Calculations on CsRbK2Au2Bi2 (space group Pm) with r2SCAN meta-GGA yield a mean distance from K to its 7 nearest neighbours of 3.752 Å and a mean distance from Rb to its 7 nearest neighbours of 3.745 Å.
With DFT (PBEsol), we obtain for K2S2O5 (space group P2_1/m, No. 11) a mean distance from K to its 7 nearest neighbours of 2.833 Å.